Calculations on TaAsTe in Immm with PET-OMAD-S (machine-learned potential) yield a formation energy from the elements of -0.39 eV per atom.

Calculations on a neutral Al antisite on the Ni site (site 2 of 3) in RhCo₂Ni₃Al₆ in Amm2 (24-atom cell) with GGA-PBEsol yield a near-Fermi-level density of states (DOS, window half-width ≈ 0.4 eV) of 0.451 states/eV per atom, a degree of spin polarisation around E_F of 1.60 %, a cell spin magnetic moment of 0.523 μ_B and a highest spin moment of any atom of 0.215 μ_B.

Calculations on Ta₄Nb₂VC₇ in R3m with HSE06 hybrid DFT yield a near-Fermi-level density of states (DOS, window half-width ≈ 0.4 eV) of 0.288 states/eV per atom.

Calculations on the (0001) surface of Co₂AgSn₄ in R-3m (9.0 Å film) with BEEF-vdW yield a WF of 4.33 eV.

With r2SCAN meta-GGA, we obtain for SiO₂ in P6₂22 a unit-cell parameter a of 5.062 Å, a c lattice constant of 5.544 Å, a calculated density of 2.433 g/cm3, an average distance from each atom to its closest neighbor of 1.609 Å and a mean bond length at the Si site for 4-fold coordination of 1.609 Å. In experiments on SiO2 (P6222), a = 5.01, c = 5.446 Å (β-quartz) and the density is 2.53 g/cm³ (β-quartz).

With HSE06 hybrid DFT, we obtain for the (11-20) surface of BaRh₂Sb in R-3m (4.5 Å film) a computed band-gap energy of 0.00 eV.

Calculations on a Ge atom occupying an Al lattice site (6-fold site) in Sc₃Cu₂Al₇ in C2/m (1 in 21) with HSE06 hybrid DFT yield an energy of substitution of 0.23 eV.

Calculations on ZrTiSi₂O₈ in I-4m2 with MACE-MPA-0+D3(BJ) (machine-learned potential) yield a cell volume per atom of 10.5 A^3/atom.